DFT results

With AM05, we obtain for Rb₃AuBr₂ (I4/mmm, #139) (at the lattice parameters of Rb₃AuI₂) a calculated band gap of 3.11 eV.
With PBEsol+DMFT, we obtain for FeO (Cmcm, #63) a calculated band gap of 1.36 eV.
Calculations on Nb₂CrRu (Fm-3m, #225) with r2SCAN+rVV10 yield a calculated band gap of 0.00 eV.
Calculations on NbAl5 (Amm2) with HSE03 yield a calculated band gap of 0.00 eV.